crystal; case; theory; mean Bader charge of Sn [e]; mean Bader charge of Hf [e]; mean Bader charge of O [e]
Sn:HfO₂ in the antipolar Pbca phase, 6.25 cation% Sn; coherent with the (111) plane of the polar phase at +2% biaxial strain, in its own most stable orientation, one SQS supercell (Hf₃₀Sn₂O₆₄); r2SCAN+rVV10; 2.58; 2.74; -1.36